| formula | symmetry | system | functional | remark | result |
|---|---|---|---|---|---|
| SiO2(101) (α-cristobalite, single SiOH: 4.9 nm⁻²) | - | C atom (in C4H12N2Si; bonded to 3 H and N; one of 3 alike) of the adsorbed product of the step O-SiH(NMe2)2* + H → O-SiH(NMe2)(NMeCH2)* + H2 (earlier: SiH(NMe2)3 binds at O-H and loses NMe2 as HNMe2), coverage 0.61 per nm² | HSE06 ΔSCF on r2SCAN+rVV10 geometries | not checked against measurements; the product may have lower forms | C 1s CLS (ref.: C bonded to 3 H and N in SiH(NMe2)3 gas) 0.13 eV |
| the reactant complex of the gas-phase ligand exchange WO2Cl2 + AlH(CH3)2 → WH(O)2Cl + Al(CH3)2Cl | - | singlet | ωB97X-D3(BJ) | - | entropy relative to the separated reactants at 298 K and 1 bar -174.2 J/(mol K); bond length d_W–Al of the additional bond between the two reacting species 2.83 Å; Mayer bond order of the extra tungsten–aluminum bond connecting the two reactant fragments 0.19; bond length d_O–Al of the additional bond between the two reacting species 1.82 Å; Mayer bond order of the extra oxygen–aluminum bond connecting the two reactant fragments 0.72; net charge of the first reactant fragment from Hirshfeld population analysis -0.13 e |
| amorphous InGaZnO_x (In/Ga/Zn molar ratio 4/1/1) | - | O atom (bonded to 2 In and 1 Ga at 1.99 to 2.09 Å), defect-free, quenched sample 5 | r2SCAN | such values missed their lab check; a learned potential made the glass | C_Q(¹⁷O) 6.14 MHz; EFG tensor asymmetry 0.38 |
| molybdenum monocarbide (MoC) | P-6m2 | Os impurity, rich limits set by the pure elements or spontaneous vacancies, ignoring other compounds | RPBE on r2SCAN geometries | the same calculation in r2SCAN missed its lab check | equilibrium activation energy for diffusion by the Mo vacancy mechanism, relative to its most stable site (Mo-rich limit) 8.59 eV; activation energy for Mo-vacancy-mediated diffusion at equilibrium under C-rich conditions, referenced to the most stable site 8.23 eV |
| Al(C2H5)3 adsorbate on the Al3Sc(111) slab with mixed Al–Sc termination and a pre-existing adlayer of 5.2 C2H5 units per nm² | - | 1.16 nm² cell | r2SCAN+rVV10//rev-vdW-DF2 | the same calculation in rev-vdW-DF2 missed its lab check on clean surfaces; it binds differently on the clean surface | change in adsorption energy relative to the clean surface (positive = weaker binding) 0.78 eV |
| Ga diffusion along the fcc Cu Σ3[1-10](111) STGB | - | - | PBEsol | the same calculation in r2SCAN missed its lab check | energy of substitutional Ga relative to the lowest-energy Ga configuration there 0.00 eV; relative energy of the substitutional Ga–vacancy pair on Cu sites, referenced to the most stable Ga state there 1.13 eV |
| 3C-SiC | F-43m | B on Si's site, net spin 1 μB at charge 0 and 0 μB at charge -1 | DD-r2SCAN + one-dimensional multiphonon theory with HSE06 coupling | from an extrapolated curve; near or past the s-wave limit, so it only shows fast capture; such values missed their lab check badly, and real capture can be far faster | direct nonradiative multiphonon hole capture cross section at room temperature, initial charge state -1 1.3e-12 cm² |
| diamond cubic silicon | Fd-3m | B interstitial defect (B_i), charge -1 | HSE06 (partly with r2SCAN force constants) + T-matrix | not checked against measurements; rough, as its electronic state depends on the k-points | lowest resonant phonon-scattering frequency, sharp or broad, from the scattering phase shifts 3.1 THz |
| amorphous Si2N2O with NH2, OH and NH surface densities of 1.7, 3.4 and 3.4 nm⁻², respectively | - | etch step (*N)(*O)2Si(NH2) + HF(g) → (*N)(*O)SiF(NH2) + *OH (HF breaking the Si-O back bond, with a neighbouring group of the surface as the proton's relay), at the Si that starts bonded to O at 1.63, O at 1.64, N at 1.71 and N at 1.72 Å, whose 1.63 Å bond breaks, 1.18 nm² cell | RPBE//r2SCAN+rVV10 | not checked against measurements; one patch of a glass that a learned potential made; one site of one small amorphous model; the surface is metastable, as it has a lower form | energy of adsorption before reaction (negative = favourable) -0.61 eV; E(product) − E(separated reactants) at the best site found -0.09 eV |
| H-transfer step from adsorbed NHN to the Rh(100) surface, NHN* → N2* + H* | - | - | optB88-vdW//rev-vdW-DF2 | the same calculation in rev-vdW-DF2 missed its lab check | barrier height from the adsorbed reactant to the transition state 0.85 eV |
| Br adsorbed on clean Mo(211), coverage 8.3 nm⁻² | - | 0.97 nm² cell | r2SCAN+rVV10 | r2SCAN+rVV10's magnetism here may be an artefact | no. of broken back bonds (whole cell) 0 |
| hafnium oxide (HfO2) | Pca2_1 | Al-H pair (Al_Hf–H_i), charge -1, spin 1/2, about C1 symmetry, nucleus: Hf with 7 O at 2.05 to 2.23 Å, 3.44 Å from the atom with the most spin | r2SCAN on HSE06 geometries | this charge is never the stable one; the electron may be partly the host's own | site spin magnetisation (Voronoi-cell integration) 0.021 electrons |